Simulation summary

Nb₅WOs₂(011̄8) slab [R3̄m, no. 166]
functional: DFT (r2SCAN)
electron work function: 4.50 eV

W₄GaB₄(001) slab [Immm, no. 71]
functional: DFT-PBEsol
electron work function: 4.58 eV

Lu₆Zr₁₃N₂₀(0001) slab [R3̄m, no. 166]
functional: DFT (r2SCAN)
electron work function: 5.73 eV

Ti₂MoFe(331) slab [Fm3̄m, no. 225]
functional: DFT (r2SCAN)
electron work function: 4.16 eV

TaS5 [P21/m], (001) surface
functional: r2SCAN+D4
electron work function: 4.92 eV

V₂Re(116) slab [I4/mmm, no. 139]
functional: DFT (LDA)
electron work function: 4.32 eV

MnNb₃O₆(0001) slab [P6₃22, no. 182]
functional: DFT (r2SCAN)
electron work function: 3.47 eV

Ba7Ga3 [P63mc], (10-10) surface
functional: r2SCAN+rVV10
electron work function: 2.30 eV